Computed values

Sr4Bi3I (No. 221) was studied in r2SCAN+rVV10, where its net magnetic moment equals 0.0 μB per atom.
Within r²SCAN, the (11-20) face of LaB3O6 (No. 146) is found to have a surface energy of 1.1 J/m².
Within r2SCAN+rVV10, the (111) face of B2 InTe is found to have a work function of 4.9 eV.
BiSb3As6 (No. 160) was studied in HSE06+D3, where its formation energy equals 0.0 eV per atom.
antifluorite Mg2Sn (Fm-3m) was studied in r2SCANh, where its net magnetic moment equals 0.0 μB per atom.
Cr2TiV2O10 (No. 11) (temperature: 300) was studied in Boltzmann equation in r2SCAN+U (remark: without scattering by spins), where its mean lattice thermal conductivity in r2SCAN+U at 300 K equals 13.3 W/(m K), its lattice thermal conductivity in its worst direction at 300 K by the Boltzmann equation in r2SCAN+U equals 9.88 W/(m K) and its ratio of the best direction's lattice thermal conductivity to the worst's at 300 K by the Boltzmann equation in r2SCAN+U equals 1.60.
Within ensemble Monte Carlo (on r2SCAN's valleys corrected by HSE06), MgInAlS4 (Imma) (bands: hse06, direction: fastest, kelvin: 300, field: 100, length: 50) is found to have a mean velocity of electrons over their first 50 nm at 100 kV/cm of 2.30 10⁷ cm/s and an electron mobility along the field by Monte Carlo of 540 cm²/(V s).
Within r2SCANh, KPaO3 (No. 167) is found to have a theoretical least direct gap of 4.48 eV, a theoretical band gap with spin-orbit coupling of 3.78 eV, a density of 6.47 g/cm³ and an energy above competing phases of -63 meV/atom.
FeNi2Pt (Cmcm) was studied in r²SCAN, where its net magnetic moment equals 1.3 μB per atom.
Within r²SCAN, Mg2B2O (No. 166) is found to have a volume of 10 Å³ per atom.
Within r²SCAN, NaCaTi2W2Co4GeAs5 (No. 6) is found to have a volume of 17 Å³ per atom.
Within r²SCAN, LiNi2Al (Fm-3m) is found to have a net magnetic moment of 0.1 μB per atom.
Within r²SCAN, cubic Th3P4-type Ti3N4 (temperature: 300, carriers: electrons, doping: 19) is found to have a polar phonon's effective energy of 68 meV and a longitudinal modulus, as AMSET was given it of 198 GPa.
Within r2SCAN+rVV10 with the gap of HSE06, with independent particles, AgAlP2S6 (P-31c) (gap: HSE06) is found to have a highest principal long-wave refractive index of 2.63 and an energy of the single oscillator that stands for its dispersion of 6.0 eV.
Within Ziman's formula (on r2SCAN's electron-phonon coupling, with PBEsol's spin-orbit correction), Pd5Au6Sb (No. 123) (spin-orbit: if heavy) is found to have a rise of the phonon-limited resistivity with temperature at 300 K in r2SCAN, with any correction for spin-orbit coupling of 0.343 % per K.
Within r2SCAN+U+rVV10, Fe4Sb2O(CO2)2F20 (P1) is found to have a volume of 14 Å³ per atom.
Within r2SCAN, of the electrons alone, at long wavelengths, Zn3NiTi2O9 (No. 158) is found to have a birefringence of 0.087 and a refractive index of 2.863.
Ag2HgGeS4 (I-42m) was studied in r²SCAN, where its formation energy equals -0.3 eV per atom.
Within r2SCAN, from the Fermi surface, PrOs2 (No. 194) is found to have a mean plasma frequency of 3.81 eV.
ZnNi2O4 (No. 141) was studied in r2SCAN+U, where its density equals 5.93 g/cm³ and its energy above competing phases equals -17 meV/atom.
Ta4GeSi7 (No. 153) was studied in r²SCAN, where its volume equals 15 Å³ per atom.
SrCu2Si (No. 166) was studied in r²SCAN, where its density equals 5.16 g/cm³, its energy above competing phases equals 6 meV/atom, its cohesive energy equals 3.88 eV/atom and its states at Fermi level equals 0.30 per eV per atom.
ZnGeN2 (No. 115) (temperature: 300, grain: 20) was studied in Boltzmann equation in PET-MAD, on a structure that the potential relaxed and DFT didn't, where its mean lattice thermal conductivity at 300 K by the Boltzmann equation in a learned potential equals 71.86 W/(m K), its lattice thermal conductivity in its best direction at 300 K by the Boltzmann equation in a learned potential equals 75.82 W/(m K), its lattice thermal conductivity in its worst direction at 300 K by the Boltzmann equation in a learned potential equals 63.93 W/(m K), its ratio of the best direction's lattice thermal conductivity to the worst's at 300 K by the Boltzmann equation in a learned potential equals 1.19, its mean lattice thermal conductivity with one isotope of each element at 300 K by the Boltzmann equation in a learned potential equals 85.67 W/(m K) and its mean width of the phonons, as a share of their frequency, at 300 K by the Boltzmann equation in a learned potential equals 0.45 %.
In experiments on MoO3 (α, orthorhombic, Pnma), the highest zone-centre phonon is 995 cm⁻¹ (powder, Raman-active modes only, Raman scattering). Within r2SCAN+U, MoO3 (R3c) is found to have a strongest infrared line of 687 cm⁻¹, a strength of the strongest infrared line of 4626 km/mol per formula unit, a strength per volume of all the infrared lines of 140.66 km/mol per Å³, a share of the strongest infrared line in the strength of all of 61 % and a highest vibration at Γ, without the longitudinal shift of 1022 cm⁻¹.